| formula | system | functional | remark | result |
|---|---|---|---|---|
| O_i near the SiO2/4H-SiC interface, polar (0001) and (000-1) faces | 0.3 Å into the 4H-SiC from interface 1, the Si face, (0001), of 4H-SiC against SiO2, bonded to 1 C + 1 Si at charge 0, bonded to 2 Si at charge -2 | HISS | one site in one model; one charge is only metastable; its rebonding leaves an atom further out short of a bond; the same calculation in HSE06 missed its lab check | transition level above valence band of 4H-SiC (0/-1) 3.85 eV |
| amorphous In-Zn oxide (In:Zn = 1:3) | Zn atom (neighbours O at 1.85, 1.90 and 1.94 Å; nearest metal Zn at 2.73 Å; 2.59 Å from the defect) at an O vacancy (charge +2; the missing O was bonded to 1 In and 3 Zn; nearest metals Zn at 2.3 Å, In at 2.3 Å, Zn at 2.6 Å, Zn at 2.7 Å and Zn at 2.7 Å) | LAK ΔSCF on r²SCAN geometries | not checked against measurements; a learned potential made the glass; without the cell's charged background, about 0.2 eV higher per unit of positive charge | core-level Zn 2p binding-energy shift (relative to its element's mean in the defect-free film) 0.46 eV |